First-principles data

Q: What does optB88-vdW//r2SCAN+rVV10 give for the reaction C2H5O* → C2H5* + O* at a full inhibitor layer of ethanol (bound by EtOH → C2H5O* + ½ H2; 5.7 per nm²) on pristine Ru(0001) (lateral cell area: 1.57 nm²) (remark: r2SCAN+rVV10 missed its lab check on layers' densities and losses; the products may lie far above their lowest places; the reference surface relaxed to a lower form)?
A: The reaction energy (to the adsorbed products) is 0.39 eV.

Q: What does optB88-vdW//rev-vdW-DF2 give for the reaction cyclo[CH(SiI2)CHCHCHCH]* → (Cp)* + SiI2* on Si-terminated C54-TiSi2(111) (remark: not checked against measurements; the surface itself rearranges)?
A: The reaction energy (each species adsorbed separately) is -0.18 eV.